First-principles data

## Pca2_1 Hf0.5Zr0.5O2 (101) slab in vacuum (8 cation layers), polar axis c, Hf and Zr in alternate planes, with 1 × (O²⁻ added on the positive face and O²⁻ taken off on the negative face) per 37 Å² cell
r2SCAN+rVV10 results
remark: not checked against measurements; it may have no barrier to the lower form; only metastable
cation-plane spacing d(7–8), numbered inwards from the face at the positive end of the polarisation: 1.702 Å